Simulation summary

| Crystal | Case | Theory | Remark | Result |
|---|---|---|---|---|
| dissociation of adsorbed AlF2I into AlF2* and I* on Al-terminated NiAl(100) | - | harmonic transition-state theory on r2SCAN+rVV10//rev-vdW-DF2 | the same calculation in rev-vdW-DF2 missed its lab check on barriers | log10 of the forward rate constant in s⁻¹ at 200 °C 11.4; log10 of the forward rate constant in s⁻¹ at 300 °C 11.6; log10 of the forward rate constant in s⁻¹ at 400 °C 11.8; log10(k_rev/s⁻¹) at 300 °C, per site at unit coverages 10.1; reactive sticking coefficient at 300 °C (log10) 0.0 |
| cubic yttrium(III) oxide | Cu_Y defect, 6-coordinate Y site, mean Y–O bond length 2.28 Å, spin-only moments 1 μB (charge +1) and 2 μB (charge 0), charge +1 in a higher-lying local minimum | r2SCAN | may be a broken-symmetry spin state | mass-weighted displacement ΔQ between charge states +1 and 0 1.93 amu^½ Å; largest atomic displacement between the +1 and 0 charge states 0.16 angstrom |
| (101)-oriented alpha-cristobalite SiO2 with a silanol number of 4.9 OH/nm2 (all single silanols) | reaction O-La(C5H5)2* + H2O → O-La(C5H5)(OH)* + CpH (co-reactant's ligand exchange; following O-H* + LaCp3 → O-La(C5H5)2* + CpH; the grafted La is bonded to two O and two OH of the surface), 1.63 nm² supercell | r2SCAN+rVV10 | - | TS bond length of the new H-C bond 1.31 angstrom; TS bond length of the new La-O bond 2.32 angstrom; saddle-point distance R(O···H) of the bond broken in the reaction 1.35 angstrom; La-C distance at the transition state (a bond that the reaction breaks, shortest of 5) 3.22 Å; La-C distance at the transition state (a bond that the reaction breaks, longest of 5) 4.07 Å; imaginary wavenumber of the transition state (lower limit) 832 1/cm |
| Ru(0001) with no preadsorbed species | band of the C-H stretch of CH bonded to two C (one mode per cell) at the reacting site before the step C5H5* + H* → CpH (earlier: CpH dissociates at a bond to H), cell area 1.0 nm² | rev-vdW-DF2 | such values missed their lab check in r2SCAN+rVV10 | harmonic frequency ω 2959 1/cm |